According to DFT-r2SCAN, SrHfPt₂ (space group P4/mmm) has a resistivity–mean free path product along the worst axis of 16.5 ×10⁻¹⁶ Ω m².